Simulation summary

Calculations on an atomically thin sheet of Al3B5N5P3 (Cm, No. 8) (1L) with rVV10 yield a CBM effective mass of 0.69 mₑ.
With HSEsol, we obtain for Sr5S4Se (C2/m, No. 12) (remark: doubtful) a CBM effective mass of 0.40 mₑ.
Calculations on Al5InAs6 (P31m, No. 157) with r2SCAN yield a CBM effective mass of 0.47 mₑ.
With r2SCAN+rVV10, we obtain for KGeVCl6 (P312, No. 149) (remark: doubtful) a CBM effective mass of 5.65 mₑ.
Calculations on Mg4SiGeO8 (F-43m) with AM05 yield a CBM effective mass of 0.36 mₑ.
With LDA, we obtain for MoSeTe (Pnnm, No. 58) a CBM effective mass of 0.50 mₑ.
With r2SCAN, we obtain for SrMgZn3O5 (Cm, No. 8) a CBM effective mass of 0.29 mₑ.
With GLLB-SC, we obtain for Sr4AsPClBr (P2/m, No. 10) (remark: doubtful) a CBM effective mass of 0.51 mₑ.
With r2SCAN, we obtain for CaBi2O6 (P-31m, No. 162) a CBM effective mass of 0.37 mₑ.
Calculations on Li2TlAsSe2S2 (Fmm2) with LDA yield a CBM effective mass of 0.38 mₑ.
With HSE06, we obtain for CdZnSe2 (Pmn21, No. 31) a CBM effective mass of 0.12 mₑ.
Calculations on CaGeSeO6 (P312, No. 149) with r2SCAN yield a CBM effective mass of 0.58 mₑ.
With HLE17, we obtain for BiAlTe3 (P21/m, No. 11) a CBM effective mass of 0.30 mₑ.
Calculations on Mg2VI6 (P-31m, No. 162) with rVV10 (remark: doubtful) yield a CBM effective mass of 1.45 mₑ.
With r2SCAN, we obtain for SrCa3Al4O10 (P1, No. 1) a CBM effective mass of 0.48 mₑ.
With r2SCAN-L, we obtain for YScN2 (I41/amd, No. 141) a CBM effective mass of 0.21 mₑ.
With r2SCAN, we obtain for InGa4As4Sb (Imm2) a CBM effective mass of 0.03 mₑ.
With r2SCAN, we obtain for Pb8SeS5Te2 (Fmm2, No. 42) (remark: doubtful) a CBM effective mass of 0.21 mₑ.
With HSE06, we obtain for tin dioxide (P63/mmc, No. 194) a CBM effective mass of 0.30 mₑ. Experimentally, SnO2 (rutile, P42/mnm) has an electron mass of 0.24 m_e.
Calculations on Ba2Sr2S3O (I4/mmm, No. 139) with PBEsol yield a CBM effective mass of 0.44 mₑ.
With MVS, we obtain for RbSrCl2Br (P4/mbm, No. 127) a CBM effective mass of 0.43 mₑ.
Calculations on RbNaHg2Br6 (R-3, No. 148) with r2SCAN yield a CBM effective mass of 0.55 mₑ.
With HLE16, we obtain for Pb6S5Se (C2/m, No. 12) (remark: doubtful) a CBM effective mass of 0.25 mₑ.
Calculations on Li3PS2O2 (Fmm2, No. 42) with PBEsol yield a CBM effective mass of 0.64 mₑ.